{"formula": "scandium gold germanide ScAuGe", "sg": "F-43m", "xc": "DFT (r2SCAN)", "mean phonon frequency ⟨ω⟩ for Sc atoms [cm-1]": 224, "mean phonon frequency ⟨ω⟩ for Au atoms [cm-1]": 99, "mean phonon frequency ⟨ω⟩ for Ge atoms [cm-1]": 160}
{"formula": "gallium rhodium oxide GaRhO3", "sg": "R-3", "xc": "DFT (r2SCAN)", "mean phonon frequency ⟨ω⟩ for Ga atoms [cm-1]": 225, "mean phonon frequency ⟨ω⟩ for Rh atoms [cm-1]": 262, "mean phonon frequency ⟨ω⟩ for O atoms [cm-1]": 494}
{"formula": "Pt5Al3", "sg": "Pbam", "xc": "DFT (r2SCAN)", "mean phonon frequency ⟨ω⟩ for Pt atoms [cm-1]": 109, "mean phonon frequency ⟨ω⟩ for Al atoms [cm-1]": 268}
{"formula": "copper cobalt platinum sulfide CuCoPtS4", "sg": "Imma", "xc": "DFT (r2SCAN)", "mean phonon frequency ⟨ω⟩ for Cu atoms [cm-1]": 133, "mean phonon frequency ⟨ω⟩ for Co atoms [cm-1]": 257, "mean phonon frequency ⟨ω⟩ for Pt atoms [cm-1]": 157, "mean phonon frequency ⟨ω⟩ for S atoms [cm-1]": 313}
{"formula": "barium strontium calcium selenide BaSr2CaSe4", "sg": "P2/m", "xc": "r2SCAN+rVV10", "mean phonon frequency ⟨ω⟩ for Ba atoms [cm-1]": 100, "mean phonon frequency ⟨ω⟩ for Sr atoms [cm-1]": 116, "mean phonon frequency ⟨ω⟩ for Ca atoms [cm-1]": 147, "mean phonon frequency ⟨ω⟩ for Se atoms [cm-1]": 119}
{"formula": "C3Cs3IO9Pb2", "sg": "C2/m", "xc": "DFT (r2SCAN)", "mean phonon frequency ⟨ω⟩ for Cs atoms [cm-1]": 57, "mean phonon frequency ⟨ω⟩ for Pb atoms [cm-1]": 78, "mean phonon frequency ⟨ω⟩ for C atoms [cm-1]": 985, "mean phonon frequency ⟨ω⟩ for O atoms [cm-1]": 471, "mean phonon frequency ⟨ω⟩ for I atoms [cm-1]": 48}
{"formula": "UO2(O2)·4H2O", "sg": "C2/c", "xc": "r2SCAN+rVV10", "mean phonon frequency ⟨ω⟩ for U atoms [cm-1]": 148, "mean phonon frequency ⟨ω⟩ for O atoms [cm-1]": 411, "mean phonon frequency ⟨ω⟩ for H atoms [cm-1]": 1673}
{"formula": "CaFeTeO6", "sg": "P-31c", "xc": "r2SCAN+U", "remark": "Force constants that were fitted to randomly displaced supercells do give a clearly imaginary mode, which these waves may have missed", "mean phonon frequency ⟨ω⟩ for Ca atoms [cm-1]": 194, "mean phonon frequency ⟨ω⟩ for Fe atoms [cm-1]": 301, "mean phonon frequency ⟨ω⟩ for Te atoms [cm-1]": 240, "mean phonon frequency ⟨ω⟩ for O atoms [cm-1]": 447}